DFT results

Task: estimate the LDA result for the (110) zinc-blende aluminum phosphide surface (5.8 Å thick film).
Answer: ⟨d_NN⟩ 2.327 Å, film thickness (nucleus to nucleus) 4.207 Å and minimum distance between any two atoms 2.309 Å

Task: estimate the r2SCAN result for a neutral C vacancy in CrMo3C2N2 [P-6m2] (32-atom cell, from the pure elements).
Answer: E_form 1.64 eV

Q: What does PBEsol give for the (11-20) surface of ZnSiN2 [R3m] (4.6 Å film)?
A: The γ_surf is 1.54 J/m^2.

Q: What does PBEsol give for the (110) orthorhombic CoNiSi2 surface [Pmm2] (8.6 Å thick film)?
A: The net magnetization is 0.00 Bohr magnetons per atom.